DFT results

Q: What does DFT-r2SCAN give for trigonal Na₂SrO₂ (P3̄m1)?
A: The volume is 15 Å³/atom.